First-principles data

Q: What does OFR2 give for Al₉WTi₂ [Fmmm] (remark: doubtful: it includes the strain energy of another functional's geometry)?
A: The energy of mixing from TiAl3 and WAl3 in the I4/mmm structure is -37.63 meV/atom.